First-principles data

HSE06+D3(BJ) run on trigonal IrSF in P3m1, trigonal finished: computed lowest direct bandgap = 3.177 eV